DFT results

compound  system  method  remark  κ<sub>ph</sub> (T = 300 K, n<sub>def</sub> = 1 × 10²¹ cm⁻³) [W m-1 K-1]
4H-silicon carbide  point defect O<sub>C</sub>, 4H polytype, hexagonal (h) C site, neutral, O relaxed off the site, averaged over directions  PBEsol (partly with r2SCAN force constants) + T-matrix and Boltzmann transport  the same calculation in r2SCAN missed its lab check; rough, as it's largely extrapolated to long waves; from a small supercell, whose images affect the defect strongly  59.0